Computed values

CuLaS2 (P3m1), at 1 GPa by DFT (r2SCAN) (remark: without LO-TO splitting) => highest Γ-point phonon frequency 328 cm⁻¹
ZnCd3Se3Te (Cm) by MACE-MPA-0 (machine-learned potential) (remark: without LO-TO splitting) => highest Γ-point phonon frequency 175 cm⁻¹
Ag2MgSiSe4 (I-42m) by DFT (PBEsol) (remark: without LO-TO splitting) => highest Γ-point phonon frequency 406 cm⁻¹
AgPd2Sb (Fm-3m) by GAM (remark: without LO-TO splitting) => highest Γ-point phonon frequency 171 cm⁻¹
KLiIn2Se4 (I-4) by PET-OMat-S (machine-learned potential) (remark: doubtful: it relaxed to a cell whose proportions differ from the given one's by over 8%; without LO-TO splitting) => highest Γ-point phonon frequency 218 cm⁻¹
TaNb5 (C2/m) by PET-OMAD-S (machine-learned potential) (remark: without LO-TO splitting) => highest Γ-point phonon frequency 183 cm⁻¹
Zn2BeMgS4 (R3m) by DFT (r2SCAN) (remark: without LO-TO splitting) => highest Γ-point phonon frequency 602 cm⁻¹
SnPb3C2Ge2 (Pmm2), +1.6% biaxial strain in the (001) plane, other dimensions held by DFT (r2SCAN) (remark: without LO-TO splitting) => highest Γ-point phonon frequency 437 cm⁻¹
TaPt (P4/nmm), +3% biaxial strain in the (100) plane by DFT (PBEsol) (remark: without LO-TO splitting) => highest Γ-point phonon frequency 178 cm⁻¹
Cu2TeI6 (R-3) by HSE06+D3 (remark: without LO-TO splitting) => highest Γ-point phonon frequency 171 cm⁻¹
Ni5Pt (Cmmm), on the lattice of CoNi5 by EAM (force field) (remark: without LO-TO splitting) => highest Γ-point phonon frequency 317 cm⁻¹
PtIr2 (Immm), on the lattice of Ir2Ni by SevenNet-l3i5 (machine-learned potential) (remark: without LO-TO splitting) => highest Γ-point phonon frequency 207 cm⁻¹